Simulation summary

According to HSE06 ΔSCF on r2SCAN geometries, an In atom (neighbours O at 2.05, 2.07, 2.21 and 2.25 Å; H at 1.84 Å; nearest metal In at 3.08 Å; 1.84 Å from the defect) at an O vacancy holding one H (charge +1; as H on metal; the missing O was bonded to 2 In and 1 Zn; nearest metals In at 2.0 Å, In at 2.2 Å, Zn at 2.6 Å, Ga at 3.4 Å and Ga at 3.6 Å) in a-InGaZnO₄ (remark: not checked against measurements; a learned potential made the glass; includes a lasting rearrangement of the glass; without the cell's charged background, about 0.2 eV higher per unit of positive charge) has a core-level In 3d binding-energy shift (relative to its element's mean in the defect-free film) of 0.53 eV.